First-principles data

- BaCaP4O12 (P2_1/c), for T = 300 K: r2SCAN percentage contribution of four-phonon processes to the scattering of heat-carrying phonons 10, tunnelling contribution as a percentage of thermal conductivity 33
- VPd3Pt4 (C2/m): r2SCAN with spin–orbit coupling μ_orb of V (spins ∥ [−0.07 1 0.11]) 0.037 μB, μ_orb of V (spins ∥ [1 0.18 0.66]) 0.025 μB
- HgGa4As4Se (R3m), V_Se center: DD-RSH-CAM (2+/0) thermodynamic transition level above the valence band edge 0.18 eV, (2+/0) thermodynamic transition level below the conduction band edge 0.97 eV, (0/-) thermodynamic transition level above the valence band edge 1.01 eV, (0/-) thermodynamic transition level below the conduction band edge 0.14 eV, (-/2-) thermodynamic transition level above the valence band edge 1.13 eV, (-/2-) thermodynamic transition level below the conduction band edge 0.02 eV
- SrPb2OsO6 (P2_1/c): r2SCAN electric field gradient V_zz at Pb 7.86 ×10²¹ V/m²
- BaMg3Au2 (P6/mmm), gold-197 Mössbauer spectra: r2SCAN quadrupole splitting ΔE_Q of Au 1.92 mm/s, electric field gradient V_zz at Au 18.1 ×10²¹ V/m², electric field gradient asymmetry η at the gold nucleus 0.03
- GaN/In0.25Al0.75N on Mg0.0625Zn0.9375O(0001): HSE06 with spin–orbit coupling (remark: this method failed a lab check: barrier for holes) VBM of GaN relative to In0.25Al0.75N 0.387 eV
- Cr2TiO4 (I4_1/amd): r2SCAN with spin–orbit coupling Cr orbital moment for magnetization along the a axis -0.012 μB
- Ba3MnRu2O9 (P-3m1): r2SCAN with spin–orbit coupling m_L(Ru) with spins along the c direction -0.009 μB, Ru orbital moment for magnetization along the a axis -0.008 μB
- nickel titanate (0001) deposited on GST124(0001): r2SCAN+rVV10 with HSE06 band edges (remark: this method missed its lab check) CBM of NiTiO3 relative to GeSb2Te4 2.69 eV
- V4Fe3Ru2 (P-3m1): r2SCAN with spin–orbit coupling m_L(Ru) with spins along the c direction 0.017 μB, Ru orbital moment for magnetization along the a axis 0.019 μB
- Pt8Au (Immm): r2SCAN electric field gradient V_zz at Au 1.55 ×10²¹ V/m², electric field gradient asymmetry η at the gold nucleus 0.39, magnitude of e²qQ/h at the Au site 20.5 MHz, max. NQR freq. (Au) 10.5 MHz
- Sc5CoAu2 (Pbam): r2SCAN electric field gradient V_zz at Au -29.0 ×10²¹ V/m², electric field gradient asymmetry η at the gold nucleus 0.37
- In2Ge2O7 (Fd-3m), V_Ge center: HSE06 (4+/3+) thermodynamic transition level above the valence band edge 0.92 eV, (4+/3+) thermodynamic transition level below the conduction band edge 2.17 eV
- HgZnSeS (R3m): r2SCAN+rVV10 Hg c-axis RMS displacement at 298 K 0.189 Å, r.m.s. amplitude of thermal vibration of Hg transverse to the c-axis at T = 298 K 0.187 Å, Zn c-axis RMS displacement at 298 K 0.137 Å, r.m.s. amplitude of thermal vibration of Zn transverse to the c-axis at T = 298 K 0.132 Å, Se c-axis RMS displacement at 298 K 0.141 Å, r.m.s. amplitude of thermal vibration of Se transverse to the c-axis at T = 298 K 0.110 Å
- Sr2Mg2Pt (C2/c): r2SCAN electric field gradient V_zz at Pt -7.56 ×10²¹ V/m², electric field gradient asymmetry η at the platinum nucleus 0.11
- laurionite-type Pb(OH)I, V_H center, Δμ from equilibrium with the host's decomposition products: r2SCAN with HSE06 band edges (remark: further charges may be stable) formation energy at the VBM for charge state +1 1.08 eV
- CaF2 (Pnma), conduction electrons: HSE06 with spin–orbit coupling Seebeck coefficient at 600 K and a carrier concentration of 1e+18 cm⁻³ -504 uV/K, Seebeck coefficient at 600 K and a carrier concentration of 1e+19 cm⁻³ -308 uV/K, Seebeck coefficient at 600 K and a carrier concentration of 1e+20 cm⁻³ -132 uV/K
- Ir2AuSi4 (R-3m), iridium-193 Mössbauer spectra: r2SCAN quadrupole splitting ΔE_Q of Ir -0.80 mm/s, electric field gradient V_zz at Ir -5.20 ×10²¹ V/m², electric field gradient asymmetry η at the iridium nucleus 0.00
- Co5Si3 (P6_3/mcm): r2SCAN ε′(633 nm) 4.6
- Mn3AlO6 (P-1): r2SCAN+U Mn 3d orbital occupancy per atom 4.9, barycentre of the filled part of the Mn 3d band referenced to the Fermi energy -4.40 eV, Al 3p orbital occupancy per atom 0.6, barycentre of the filled part of the Al 3p band referenced to the Fermi energy -5.46 eV, O 2p orbital occupancy per atom 5.1, barycentre of the filled part of the O 2p band referenced to the Fermi energy -4.49 eV
- NiPdPt4 (P4/mmm): r2SCAN with spin–orbit coupling m_L(Ni) with spins along the c direction 0.035 μB, m_L(Pd) with spins along the c direction 0.012 μB, orbital moment μ_L of Ni with magnetisation parallel to [110] 0.007 μB, orbital moment μ_L of Pd with magnetisation parallel to [110] -0.010 μB
- SrWON2 (Pca21): r2SCAN u_rms(Sr) along a at 298 K 0.078 Å, Sr rms displacement from equilibrium along b, ⟨u_b²⟩^(1/2), at 298 K 0.079 Å, Sr c-axis RMS displacement at 298 K 0.086 Å, u_rms(W) along a at 298 K 0.052 Å, W rms displacement from equilibrium along b, ⟨u_b²⟩^(1/2), at 298 K 0.053 Å, W c-axis RMS displacement at 298 K 0.060 Å
- Zr3Mn3Ge2Si (P-62m): r2SCAN with spin–orbit coupling m_L(Zr) with spins along the c direction -0.017 μB, m_L(Mn) with spins along the c direction 0.011 μB, m_L(Si) with spins along the c direction 0.000 μB, Zr orbital moment for magnetization along the a axis -0.015 μB, Mn orbital moment for magnetization along the a axis 0.011 μB, Si orbital moment for magnetization along the a axis -0.005 μB
- OsBr2F2 (Cmmm): r2SCAN with spin–orbit coupling magnetocrystalline anisotropy coefficient 2.53 MJ/m³, E_MAE 1.6 meV per magnetic atom
- Fe5Rh2Pt5 (C2/m): r2SCAN with spin–orbit coupling μ_orb of Rh (spins ∥ [0.98 0 1]) 0.036 μB, orbital moment μ_L of Rh with magnetisation parallel to [1 0 −3] 0.035 μB
- film of Pd2Ge(10-10) on aluminum fluoride (01-12): r2SCAN+rVV10 shortest nearest-neighbor distance across the interface 2.38 Å, interface dipole potential step ΔV -0.11 eV
- YZrIr4 (F-43m), iridium-193 Mössbauer spectra: r2SCAN quadrupole splitting ΔE_Q of Ir -3.38 mm/s, electric field gradient V_zz at Ir -21.9 ×10²¹ V/m², electric field gradient asymmetry η at the iridium nucleus 0.00
- Ca3(BO3)P (P6_3/mmc), conduction electrons: HSE06 with spin–orbit coupling max. power factor/τ (Seebeck magnitude ≥ 100 μV/K, T = 300 K) 9.8 ×10¹⁰ W/(m K² s)
- Cu2NiS3 (Imm2): r2SCAN with spin–orbit coupling μ_orb of Ni (spins ∥ [−0.92 1 0]) 0.067 μB
- (Fe0.75Ga0.25)2O3 (R-3c), disordered solid solution: r2SCAN+U net spin magnetic moment per atom 0.00 μ_B/atom
- P21212 Pd7Se4(100) on C2/c BiO2(100): r2SCAN+rVV10 interface dipole potential step ΔV 0.92 eV
- Zn4InAs3 (R-3m), holes: HSE06 with spin–orbit coupling Seebeck coefficient at 600 K and a carrier concentration of 1e+21 cm⁻³ 8 uV/K